DFT results

formula, case, theory, remark, result
α-cristobalite SiO2(101) with a single-silanol surface concentration of 4.9 × 10¹⁴ cm⁻², "reaction O-Ge(OMe)3* + H2O → O-Ge(OH)(OMe)2* + MeOH (co-reactant's ligand exchange; following O-H* + Ge(OMe)4 → O-Ge(OMe)3* + MeOH; the grafted Ge is bonded to one O of the surface), 1.63 nm² surface cell", HSE06-D3(BJ)//r²SCAN+rVV10, -, "theoretical band gap of the thin slab before the reaction step (surface states included) 7.11 eV; highest occupied orbital energy E_HOMO of the unreacted slab (vacuum level at zero) -8.27 eV; pre-reaction slab LUMO (vs. vacuum) -1.16 eV; theoretical HOMO–LUMO gap of the thin slab after reaction (including surface states, any gaseous by-product removed) 6.83 eV; energy of the slab's highest occupied state with respect to vacuum after reaction and desorption of any gaseous byproduct -8.01 eV; E_LUMO of the reacted slab vs. vacuum (any gas-phase product removed) -1.18 eV"
β-Si3N4(0001) with 6.0 OH and 6.0 NH per nm², "etch step (*N)2(*NH)Si(OH) + H2O(g) + H2O(g) → (*N)2Si(OH)2···*NH2 + H2O(g) (H2O adding across the Si-N back bond (to *NH), with a second H2O as the proton's relay), 1.50 nm² cell", HSE06-D3(BJ)//r²SCAN+rVV10, "one edge is a state of the slab's back; the surface is metastable, as it has a lower form", "theoretical initial thin-slab band gap including surface states 5.02 eV; slab valence band maximum (VBM) including surface states, relative to vacuum, before reaction -7.26 eV; E_LUMO (slab, before reaction, vs. vacuum) -2.24 eV; theoretical electronic gap of the thin slab model at the TS geometry, counting surface states 5.02 eV; theoretical HOMO–LUMO gap of the thin slab after the step (including surface states, any gaseous product removed) 5.02 eV; E_HOMO − E_vac of the slab (after the step, any gaseous product desorbed) -6.77 eV"
"Ge(111), with one H on each top Ge atom", "etch step (*Ge)3GeH + I(g) → (*Ge)3Ge• + HI(g) (I• taking H), 1.25 nm² cell", HSE06-D3(BJ)//r²SCAN+rVV10, "its k-points omit Γ, so the gap may be too wide", "theoretical initial thin-slab band gap including surface states 1.82 eV; slab valence band maximum (VBM) including surface states, relative to vacuum, before reaction -4.87 eV; E_LUMO (slab, before reaction, vs. vacuum) -3.05 eV; theoretical HOMO–LUMO gap of the thin slab after the step (including surface states, any gaseous product removed) 0.89 eV; E_HOMO − E_vac of the slab (after the step, any gaseous product desorbed) -4.88 eV; E_LUMO − E_vac of the slab (after the step, any gaseous product desorbed) -3.99 eV"
(100) surface of Si0.5Ge0.5 in the 2×1 reconstruction with one Cl at each end of every dimer, "etch step (*Si)SiCl3 → *SiCl + SiCl2(g) (SiCl2 leaving; once the site has reacted with 2 Cl2), the Si whose bonds of 2.06 Å and 2.46 Å are severed, initially bonded to Cl (2.05, 2.05, 2.06 Å) and Si (2.46 Å), simulation cell of 1.22 nm²", r²SCAN+rVV10, "includes the strain of a crowded layer; its k-points omit Γ, so the gap may be too wide; one random arrangement of the alloy", theoretical initial thin-slab band gap including surface states 1.63 eV